1. ThBi [Pm-3m]: r2SCAN+rVV10 enthalpy of formation -0.68 eV/atom
2. Li(NH3)Cl [Cmc21]: r2SCAN+rVV10 enthalpy of formation -0.98 eV/atom [experiment: Li(NH3)Cl (phase not stated): formation enthalpy -121.1 kcal/mol (single crystal)]
3. ScMgIn2 [P4/mmm, no. 123]: r²SCAN enthalpy of formation -0.44 eV/atom
4. KAuH3 [I4/mmm, no. 139]: r²SCAN enthalpy of formation -0.24 eV/atom
5. Sr2AuZn4Ge3 [P-4m2]: r²SCAN enthalpy of formation -0.45 eV/atom
6. manganese sulphate (MnSO4) [Pnma, no. 62]: r2SCAN+U enthalpy of formation -1.84 eV/atom [experiment: MnSO4 (Cmcm): formation enthalpy -1064 kJ/mol (298 K)]
7. Pb3GaCl7 [C2/m, no. 12]: r2SCAN+rVV10 enthalpy of formation -1.25 eV/atom
8. Li3GaP2 [Ibam]: r²SCAN enthalpy of formation -0.67 eV/atom
9. AgHg(SO4)2 [C2/m, no. 12]: r²SCAN enthalpy of formation -1.05 eV/atom
10. Ba6Si5N2 [Pmmn, no. 59]: r²SCAN enthalpy of formation -0.69 eV/atom
11. MnNiRhAl [F-43m, no. 216]: r²SCAN enthalpy of formation -0.68 eV/atom
12. Tm2Fe3Si5 [P4/mnc, no. 128]: r²SCAN enthalpy of formation -0.57 eV/atom
13. Ba5Ca4Mg2 [Pbam]: r²SCAN enthalpy of formation 0.00 eV/atom
14. Au2PdAl [Fmmm, no. 69]: r²SCAN enthalpy of formation -0.43 eV/atom
15. Y2As [Cmcm, no. 63]: r2SCAN+rVV10 enthalpy of formation -1.10 eV/atom
16. NaPbAlF6 [P-31c, no. 163]: r²SCAN enthalpy of formation -3.25 eV/atom
17. SrLaAgZn [P4mm]: r²SCAN enthalpy of formation -0.26 eV/atom
18. RbSnClF2 [Cm, no. 8]: r2SCAN+rVV10 enthalpy of formation -2.35 eV/atom
19. Rb2CaH2Cl2 [I4/mmm, no. 139]: r2SCAN+rVV10 enthalpy of formation -1.54 eV/atom
20. RbK2CrO4 [Fmm2, no. 42]: r2SCAN+U enthalpy of formation -1.96 eV/atom
21. La3Ni2Cu2Ge2Si2 [Immm, no. 71]: r²SCAN enthalpy of formation -0.70 eV/atom
22. Nb2OsB2 [P4/mnc]: r²SCAN enthalpy of formation -0.67 eV/atom
23. Mg2InTaN4 [I-42m, no. 121]: r²SCAN enthalpy of formation -0.95 eV/atom
24. UCrGa2 [P2_1/m, no. 11]: r²SCAN enthalpy of formation -0.19 eV/atom